Computed values

Q: What does PBEsol on HSE06 geometries give for the oxygen–gold complex (O_i–Au_Si) in Si-I (charge 0, spin 1/2, about Cs symmetry, nucleus: Si with 4 Si at 2.35 to 2.36 Å, 2.36 Å from the atom with the most spin, mean of 2 alike)?
A: The net spin on the atom (in its Voronoi cell) is 0.039 electrons.

Task: estimate the PBEsol on HSE06 geometries result for nickel on the silicon site (Ni_Si) in 4H-SiC (P63mc, no. 186) (4H polytype, charge -2, spin 1, on the hexagonal site of Si, about C3v symmetry, nucleus: Ni with 4 C at 2.01 to 2.03 Å, part of the defect and with the most spin).
Answer: net spin on the atom (in its Voronoi cell) 1.121 electrons

Q: What does DD-PBE0 on HSE06 geometries give for a vacancy of O in monoclinic HfO2 (P21/c) (charge +1, spin 1/2, on the O site with 3 Hf at a mean 2.08 Å, about C1 symmetry, nucleus: Hf with 6 O at 2.03 to 2.17 Å, 4.1 Å from the atom with the most spin)?
A: The net spin on the atom (in its Voronoi cell) is 0.183 electrons.